First-principles data

Calculations on RaNiH6 [R-3m] with DFT (r2SCAN) yield a calculated band-gap energy of 2.85 eV.
Calculations on rhombohedral YGaSe2 (yttrium gallium selenide) [R-3m] with hybrid DFT (HSE06) yield a calculated band-gap energy of 0.88 eV.
With hybrid DFT (HSE06), we obtain for trigonal lutetium oxyselenide [P-3m1] a calculated band-gap energy of 3.03 eV.
With hybrid DFT (HSE06), we obtain for trigonal ordered Cs1.5Rb0.5MgBr4 [P-3m1] a calculated band-gap energy of 5.36 eV.
With hybrid DFT (HSE06), we obtain for orthorhombic BiSc2NpO8 (bismuth scandium neptunium oxide) [Cmmm] a calculated band-gap energy of 1.12 eV.
Calculations on tetragonal La-Zr compound La3Zr [I4/mmm] with DFT (r2SCAN) yield a calculated band-gap energy of 0.00 eV.
With DFT (r2SCAN), we obtain for tetragonal Ti-Rh-Cd compound TiRh2Cd [P4/mmm] a calculated band-gap energy of 0.00 eV.
With hybrid DFT (HSE06), we obtain for orthorhombic Cs2TeOF4 [Cmcm] a calculated band-gap energy of 6.66 eV.